Calculated properties

BeZnTe2 (space group P-4m2) was studied in optB88-vdW (remark: doubtful: it includes the strain energy of another functional's geometry), where its energy of mixing from ZnTe and BeTe in the F-43m structure equals 20.61 meV/atom.